Computed values

Calculations on the (101) surface of Mg2NbPd3 [P4/mmm] (5.6 Å film) with DFT-r2SCAN yield a surface formation energy of 1.67 J m⁻².

Calculations on tetragonal Ba₂HfO₄ (001) [I4/mmm, No. 139] (t_film = 20.0 Å) with MACE-MPA-0 (machine-learned potential) yield a surface formation energy of 0.52 J m⁻².

Calculations on trigonal InMnVF₆ (112̄0) [P312, No. 149] (t_film = 11.0 Å) with PBEsol+U (remark: doubtful: it includes the strain energy of another functional's geometry) yield a surface formation energy of 0.31 J m⁻².

Calculations on orthorhombic Pt₆AuCu₅ (010) [Immm, No. 71] (t_film = 10.9 Å) with MACE-MPA-0 (machine-learned potential) yield a surface formation energy of 1.77 J m⁻².